Computed values

formula	symmetry	case	functional	remark	result	measured
Ho on a c-BN(110) substrate	-	-	r²SCAN	-	specific interfacial energy 0.66 J/m2	-
rhombohedral perovskite LaAlO3	-	Va_O-Va_Al associate	HSE	the host may rearrange around v_Al–v_O(+1); a level of v_Al–v_O may be missing	metastable E(+1/0) - E_VBM 1.27 eV; metastable donor ionization energy (+1/0) 4.19 eV	-
MgCdO2	R3m	O vacancy, site 3a at 0 0 0.89, in the growth that favours it most	r2SCAN with HSE06 band edges	further charges may be stable	formation energy (charge 0, Fermi level at VBM) 0.12 eV	-
rhombohedral Ba3NiO4	R-3	-	r2SCAN+U	-	C11 140 GPa; C12 62.2 GPa; C13 49.7 GPa; C33 103 GPa; C44 32.1 GPa; C14 8.1 GPa	-
cubic TiCoPtGa	F-43m	-	r²SCAN	-	Curie temp. 85 K; mean-field critical temperature 89 K; θCW 89 K; bandwidth of the spin-wave dispersion 27 meV; spin wave stiffness D 190 meV Å²; exchange stiffness 2.7 pJ/m	-
orthorhombic Cr5Si	Cmmm	-	r²SCAN	-	Poisson's ratio 0.13; B 108 GPa; AU 0.11	-
rhombohedral AgAsSe2	R-3m	on the r2SCAN structure	G0W0@r2SCAN	-	computed min. direct gap 1.10 eV	AgAsSe2 (rocksalt (B1), Fm-3m): band gap 0.9 eV
monoclinic Cs8I3Br4	C2/m	-	r2SCAN+rVV10	-	minimum cesium–bromine bond distance d_min 3.63 Å; minimum cesium–iodine bond distance d_min 3.73 Å	-
BaGeO3	P212121	-	r²SCAN	-	mean linear thermal expansivity at 1000 K 14.7 ppm/°C	-
tetragonal ordered Mg0.2Hg0.4Cd0.4Se	I-4m2	Va_Mg[0], Mg-rich	r2SCAN+rVV10	ends as Cd on Mg's site, 4.2 Å from a vacancy of Cd	change in total magnetization 0.0 μ_B	-
trigonal K3Li2ScF9	P-3m1	-	HSE	-	largest sphere-integrated F moment magnitude 0.34 μ_B	-
tetragonal Zr2RuAu	P4/mmm	197Au Mössbauer effect	r²SCAN	-	nuclear quadrupole splitting of Au -0.22 mm/s; electric field gradient Vzz at Au -2.05 ×10²¹ V/m²; ηQ(Au) 0.00	-
trigonal Mg6RhAu2	P-3m1	-	r²SCAN	-	electric field gradient Vzz at Au -2.38 ×10²¹ V/m²; ηQ(Au) 0.00; unsigned quadrupole coupling constant (QCC) of Au 31.4 MHz; highest NQR transition frequency for Au 15.7 MHz	-
tetragonal Mn2Ni9As	P4/mmm	-	r2SCAN + spin-orbit coupling	-	mL(Mn) with spins along the c direction 0.013 μ_B; m_orb(Mn) for M ∥ a 0.014 μ_B	-
orthorhombic La3AlO6	Cmc21	-	r²SCAN	-	polaron effective mass m*p (electron) 6.7 m_e	-
orthorhombic ZrCo	Cmcm	-	r2SCAN + spin-orbit coupling	-	magnetocrystalline anisotropy constant 0.042 MJ/m³; magnetic anisotropy energy (MAE) 0.0086 meV per magnetic atom	-
tetragonal Mn2Co2Ir2AlSi	P-4m2	-	r2SCAN + spin-orbit coupling	-	μ_orb of Al (spins ∥ [110]) 0.005 μ_B	-
c-BAs	-	C_As-Be_B associate	HSE	shallow levels aren't counted	highest stable charge state 0 e	-
tetragonal CaAuF4	I4/mcm	-	r²SCAN	-	unsigned quadrupole coupling constant (QCC) of Au 82.9 MHz; highest NQR transition frequency for Au 45.3 MHz	-
amorphous Al0.5Ca0.5O0.76N0.33 on 4H-SiC	-	-	r2SCAN with hybrid band edges	a learned potential made the glass; this method failed a lab check: barrier for electrons	CBO (Al0.5Ca0.5O0.76N0.33 relative to 4H-SiC) 0.037 eV	-
triclinic Ag2CdF6	P-1	-	r²SCAN	-	hole mass along the a-axis 3.2 m_e; effective mass of holes at 18° to the c-axis 30 m_e	-
PdAuBi4	I4/mcm	-	r2SCAN+rVV10	-	unsigned quadrupole coupling constant (QCC) of Au 36.6 MHz; highest NQR transition frequency for Au 18.3 MHz	-
tetragonal FeAu2	I4/mmm	197Au Mössbauer effect	r²SCAN	-	nuclear quadrupole splitting of Au 0.33 mm/s; electric field gradient Vzz at Au 3.10 ×10²¹ V/m²; ηQ(Au) 0.00	-
tetragonal HfAgAu	P4/mmm	197Au Mössbauer effect	r²SCAN	-	nuclear quadrupole splitting of Au -0.30 mm/s; electric field gradient Vzz at Au -2.82 ×10²¹ V/m²; ηQ(Au) 0.00	-